First-principles data

| formula | symmetry | case | functional | result |
|---|---|---|---|---|
| Ag3Te | Pm-3m | - | TM | D(E) averaged from about 0.2 eV below to about 0.2 eV above EF 0.220 states/eV per atom; average electron speed at the Fermi level 10.32 10⁵ m/s |
| ordered K0.5Na0.5MgAs | P4mm | - | DFT (r2SCAN) | effective mass of electrons 0.17 m0 |
| AuAsS2 | P-1 | - | DFT (r2SCAN) | ΔHf -0.1 eV per atom |
| SrMgAl | P4/nmm | - | DFT-PBEsol | K0 33 GPa |
| ordered CaS0.5Te0.5 | R-3m | - | LAK | V/N 28 A^3/atom |
| Sc2Ru4BCSi2 | Amm2 | keeping the Sc2Co4BCSi2 lattice | hybrid DFT (HSE06) | lowest ω_opt(Γ) (< 0 if imaginary) 106.3 cm^-1 |
| Hf2RuPd | P4/mmm | - | DFT-PBEsol | D(E) averaged from about 0.2 eV below to about 0.2 eV above EF 0.713 states/eV per atom; average electron speed at the Fermi level 4.698 10⁵ m/s; Voigt–Reuss–Hill shear modulus 57.09 GPa; Young's modulus (Voigt–Reuss–Hill average) 155.4 GPa; elastic stiffness coefficient c11 270.2 GPa; elastic stiffness coefficient c12 137.1 GPa |
| BiCuO2 | P63/mmc | on the lattice of YCuO2 | GW (G₀W₀@r²SCAN) | calculated minimum direct band gap 2.174 eV |
| Hf2SnAs3 | P-4m2 | - | DFT (r2SCAN) | V/N 20 A^3/atom |
| Ti6CuRu2Zn3 | Cmmm | - | hybrid DFT (HSE06) | polycrystalline P-wave velocity 5.899 km/s; transverse elastic wave velocity in the polycrystal 3.090 km/s; elastic Debye temperature θD 418.7 K |
| Na2CdSnSe4 | I-4 | - | DFT-PBEsol | direction-averaged hole mass mh (harmonic mean) 0.473 m0; Voigt–Reuss–Hill shear modulus 6.09 GPa; Young's modulus (Voigt–Reuss–Hill average) 16.79 GPa; elastic stiffness coefficient c11 44.67 GPa; elastic stiffness coefficient c12 24.10 GPa; elastic stiffness coefficient c13 23.67 GPa |
| Sr2Ca2P2S | I4/mmm | - | DFT (r2SCAN) | direction-averaged hole mass mh (harmonic mean) 0.553 m0 |